We ran r2SCAN on Cs2AlTe3O12 (R-3m, #166) and found that its magnetization is 0.045 T and its spin polarization at E_F is -100 %.
We ran r2SCAN on silver rhodium fluoride (AgRhF6) (Fm-3m, #225) and found that its magnetization is 0.16 T.
When barium chromium nitride (BaCrN3) (Cmcm, #63) is calculated with r2SCAN, the magnetization is 0.15 T and the spin polarization at E_F is 81 %.
We ran r2SCAN+U on Li4MnTiO6 (C2) and found that its magnetization is 0.34 T.
We ran r2SCAN+rVV10 on NbV3Se2S6 (Pmm2, #25) and found that its magnetization is 0.001 T and its spin polarization at E_F is 64 %.
When sodium neptunium fluoride (NaNp2F9) (Pnma, #62) is calculated with r2SCAN, the magnetization is 0.42 T.
We ran r2SCAN+U on rubidium calcium neptunium bromide (RbCaNpBr6) (P-31c, #163) and found that its magnetization is 0.13 T.
We ran r2SCAN+U+rVV10 on RbCeCo2Cl8 (R-3) and found that its magnetization is 0.25 T.
We ran r2SCAN+U on rubidium strontium cerium oxide (Rb3SrCe2O6) (C2/m, #12) and found that its magnetization is 0.052 T and its spin polarization at E_F is 100 %.
When ScFe3Ge2 (P63/mmc) is calculated with r2SCAN, the magnetization is 0.87 T and the spin polarization at E_F is -27 %.
We ran r2SCAN on HfTiCoNi intermetallic (F-43m, #216) and found that its magnetization is 0.005 T and its spin polarization at E_F is -3 %.
We ran r2SCAN+U on barium vanadium oxide (Ba12V4O19) (C2/m, #12) and found that its magnetization is 0.11 T and its spin polarization at E_F is 100 %.